Simulation summary

Br₂I₂U (C2/c, monoclinic)
functional: r²SCAN+rVV10
mean Bader basin volume (U): 21.1 Å³
mean Bader basin volume (I): 51.4 Å³
mean Bader basin volume (Br): 38.5 Å³

ordered Rb₀.₅K₀.₅HBr₂ (I422, tetragonal)
functional: r²SCAN+rVV10
mean electron effective mass: 0.36 electron masses

BaBiPd₃ (Imma, orthorhombic)
functional: r²SCAN+rVV10
unscreened plasma energy of free electrons: 2.96 eV
least unscreened plasma energy over polarisations: 2.65 eV
lowest plasmon: 8.91 eV
plasmonic quality −ε1/ε2 at 633 nm: 0.01
sunlight absorbed by an opaque piece: 48 %
daylight through a 10 nm film: 30 %

BiIn₂Pd₂ (P4/mbm, tetragonal)
functional: r2SCAN meta-GGA
plasma frequency: 5.95 eV
rms Fermi velocity: 8.90 ×10⁵ m/s
resistivity times mean free path: 13.5 ×10⁻¹⁶ Ω m²
lowest plasma frequency: 5.71 eV
highest plasma frequency: 6.41 eV
resistivity times mean free path along best axis: 12.0 ×10⁻¹⁶ Ω m²

AlBa₂F₁₁V₂ (P3₂, trigonal)
functional: r²SCAN+U shifted to the HSE06 gap
onset of direct absorption at 1 per μm: 5.21 eV
theoretical onset above band gap: 1.40 eV
onset of direct absorption at 10 per μm: 9.50 eV
direct absorption at 589 nm: 0.00 per μm
efficiency of an ideal solar cell 0.5 μm thick by direct absorption: 0.0 %

IrNa₄Rh₃Se₈ (R3̄m, rhombohedral)
functional: r2SCAN meta-GGA
nearest neighbours (Ir–Se): 2.52 Å
nearest neighbours (Rh–Se): 2.52 Å
nearest neighbours (Na–Se): 2.98 Å

La₄Sb₃Te (P2/c, monoclinic)
functional: r²SCAN+rVV10
volume: 35 Å³ per atom

Ca₂Ge₃NiPd₄ (P4̄m2, tetragonal)
functional: r2SCAN meta-GGA
nearest neighbours (Pd–Ge): 2.43 Å
nearest neighbours (Ni–Pd): 2.51 Å
nearest neighbours (Ca–Pd): 3.13 Å